Calculated properties

HSE06 predicts that In4N2PAs [#82] (under biaxial strain of +1.5% in the (001) plane) has a calculated energy band gap of 0.27 eV.
PBEsol gives MgSnBr6 [#148] (under biaxial strain of +3% in the (0001) plane) a frequency of the lowest Γ-point optical mode (negative values denote imaginary frequencies) of 46.68 cm-1.
r²SCAN+SOC gives TaAu2Al [#194] an electronic DOS in a window of about ±0.2 eV centered on the Fermi energy of 0.501 states/eV per atom.
PBEsol gives AlB4N5 [#119] an enthalpy of formation of -1.18 eV/atom.
PBEsol gives MgGeN2 (magnesium germanium nitride) [#8] an electron effective mass of 0.21 m_e.
PET-OMat-S (machine-learned potential) gives MoPtGe [#11] an enthalpy of formation of -0.20 eV/atom.
PET-OMat-S (machine-learned potential) predicts that Ca2PdCu [Fm-3m] has a compression modulus of 46 GPa.
HSE06 gives FeCo3Ni2Zn2N2 [#69] an electronic DOS in a window of about ±0.4 eV centered on the Fermi energy of 0.168 states/eV per atom, a spin polarization ratio near the Fermi energy of -29.92 % and a maximum spin magnetic moment on a single atom of 2.833 Bohr magnetons.
PBEsol predicts that KBSiS4 [#82] has a compression modulus of 42 GPa.
LDA gives 1T-HfS2 [P-3m1] (at 4.5 GPa) (remark: doubtful: the gap is so narrow that the bands may be crossed or inverted) a calculated Eg (direct) of 1.198 eV.
HSE06 gives Sn2ZrS4Te2 [#156] an electronic DOS in a window of about ±0.2 eV centered on the Fermi energy of 0.141 states/eV per atom.
EAM (force field) gives TiCu2Al [#225] (under biaxial strain of +0.8% in the (001) plane) an E_strain of -0.224 meV/atom and an average in-plane normal stress (+ tensile, − compressive) of -0.264 GPa.
PBEsol+DMFT predicts that 1T-titanium diselenide [#164] has a maximum dynamically screened moment of a d shell in the paramagnetic state of 0.047 Bohr magnetons, a maximum short-time (τ = 0) d-shell moment of 1.471 Bohr magnetons and a mass enhancement factor of 1.099.
PBEsol predicts that V2Mo3 [#166] has a frequency of the lowest Γ-point optical mode (negative values denote imaginary frequencies) of 211.2 cm-1.
PET-OMat-S (machine-learned potential) gives In4Al2NSb2As3 [#6] a cell volume per atom of 27.0 Å³/atom.
r2SCAN gives In2Sc3N5 [#12] (in the Y2Sc3N5 lattice) a frequency of the lowest Γ-point optical mode (negative values denote imaginary frequencies) of 111.5 cm-1.
SevenNet-l3i5 (machine-learned potential) predicts that NbRh2Hg [#139] (remark: doubtful: it relaxed to a cell whose proportions differ from the given one's by over 8%) has an enthalpy of formation of -0.19 eV/atom.
LDA predicts that GeSi2 [#119] (under uniaxial strain of -2.4% in the [001] direction) (remark: doubtful: the gap is so narrow that the bands may be crossed or inverted) has a calculated Eg (direct) of 0.246 eV.
PBEsol gives HfZr3Zn2 [#99] a cell volume per atom of 19.5 Å³/atom.
MGGAC gives MgCu2Sn2 [C2/m] an electronic DOS in a window of about ±0.2 eV centered on the Fermi energy of 0.277 states/eV per atom.
rVV10 gives AuPS2 [#6] a Hill shear modulus of 14.37 GPa, an aggregate Young's modulus Y (VRH) of 37.21 GPa and an isotropic Poisson ratio (VRH) of 0.295.
optB88-vdW predicts that Mo3W3Pt2 [C2] has a calculated energy band gap of 0.00 eV.
PBEsol predicts that BaSrGa2Ge2 [#99] has a frequency of the lowest Γ-point optical mode (negative values denote imaginary frequencies) of 54.80 cm-1, a 300 K lattice-scattering resistivity in the basal plane of 23.15 μΩ-cm, a c-axis resistivity due to electron-phonon scattering at 300 K of 320.3 μΩ-cm, an e-ph coupling constant of 0.603 and an electronic mean free path at T = 300 K of 5.294 nm.
r²SCAN+D4 predicts that Ag2BiAsO6 [#5] (remark: doubtful: it includes the strain energy of another functional's geometry) has a ΔH_mix relative to AgAsO3 (C2/m) and AgBiO3 (C2/m) of 21.06 meV/atom.
r²SCAN+rVV10 predicts that SnWMoSe6 [#8] has an enthalpy of formation of -0.41 eV/atom.
MACE-MPA-0+D3(BJ) (machine-learned potential) predicts that CsLiSnBr5Cl [#1] has a compression modulus of 10 GPa.
PBEsol gives HfMnPt2 [#139] a frequency of the lowest Γ-point optical mode (negative values denote imaginary frequencies) of 110.4 cm-1.
r²SCAN+D4 predicts that LiSr2CuO4 [#123] has an enthalpy of formation of -2.19 eV/atom.
r²SCAN+D3(BJ)-ATM gives Ga2ZnGeO6 [#146] an electron effective mass of 0.25 m_e.
r²SCANh gives Cd2Zn3S5 [#160] a calculated Eg (direct) of 2.465 eV.
LDA gives Hf4CN3 [#123] a cell volume per atom of 11.3 Å³/atom.
r2SCAN predicts that FeMn2Pt2Ni4 [#71] (remark: not the ground state; doubtful) has an enthalpy of formation of -0.24 eV/atom.